HSE06 hybrid DFT predicts that the point defect V_Na⁰ in HgNaCsTe₂ (C2/m) (30-atom cell, from the pure elements) (remark: doubtful: it includes the strain energy of another functional's geometry) has a defect formation energy of 2.93 eV. GGA-PBEsol predicts that the point defect V_Ca⁰ (5-fold site) in NbCa₃N₃ (Cmcm) (28-atom cell, from the pure elements) has a defect formation energy of 3.71 eV. MACE-MPA-0 (machine-learned potential) predicts that the point defect Bᵢ⁰ in AlTa₄Si (P4/mcc) (24-atom cell, from the pure elements) has a defect formation energy of 0.56 eV. r²SCAN+D3(BJ) predicts that the point defect V_Se⁰ (site 2 of 3) in a sheet of HfSeTe (27-atom cell, from the pure elements) has a defect formation energy of 3.93 eV. rMS-RPBEl gives the point defect Pd_Sc⁰ (11-fold site) in Pd₂Sc₅As (Fmmm) (32-atom cell, from the pure elements) (remark: doubtful: it includes the strain energy of another functional's geometry) a defect formation energy of 0.12 eV. DFT-LDA gives the point defect Ca_Cu⁰ (site 1 of 3) in GaCu₄Ca₂Si₃ (P-4m2) (30-atom cell, from the pure elements) (remark: doubtful: it includes the strain energy of another functional's geometry) a defect formation energy of 1.36 eV. r2SCAN meta-GGA predicts that the point defect V_Zr⁰ in Zr₃N (R-3c) (32-atom cell, N-rich) has a defect formation energy of 2.33 eV. HSE06 hybrid DFT predicts that the point defect N_P⁰ in Ga₄NPAs₂ (P-4m2) (32-atom cell, from the pure elements) has a defect formation energy of 1.30 eV. N12 gives the point defect In_Sb⁰ in In₂B₂As₃Sb (Cm) (48-atom cell, from the pure elements) (remark: doubtful: it includes the strain energy of another functional's geometry) a defect formation energy of -0.22 eV. PET-OMat-S (machine-learned potential) predicts that the point defect v_S⁰ (site 2 of 9) in VHf₄S₉Te (P3m1) (45-atom cell, from the pure elements) (remark: doubtful: it includes the strain energy of another functional's geometry) has a defect formation energy of 3.29 eV. PET-OMat-S (machine-learned potential) predicts that the point defect Srᵢ⁰ in Au₂Pd₃Sr (P6/mmm) (36-atom cell, from the pure elements) has a defect formation energy of 0.18 eV. SevenNet-0 (machine-learned potential) gives the point defect V_Ga⁰ (site 2 of 3) in Al₄Ga₃As₆Sb (Imm2) (28-atom cell, from the pure elements) a defect formation energy of 2.37 eV.